Within r2SCAN+rVV10, the ligand transfer F* + GaCl3 → Cl* + GaFCl2, which hands Cl to a top Ga atom (originally bonded to 3 F and 2 O) on fluorinated β-Ga<sub>2</sub>O<sub>3</sub>(010) with 11.6×10¹⁴ F/cm² (1.37 nm² cell) (remark: the surface is metastable, as it has a lower form) is found to have a Cl-Ga distance at the transition state (a bond that the reaction forms) of 2.25 Å, a Ga-F distance at the transition state (a bond that the reaction forms) of 1.83 Å, a Ga-Cl distance at the transition state (a bond that the reaction breaks) of 2.93 Å, a F-Ga distance at the transition state (a bond that the reaction breaks) of 1.87 Å and a lower bound on the transition state's imaginary frequency of 116 cm-1.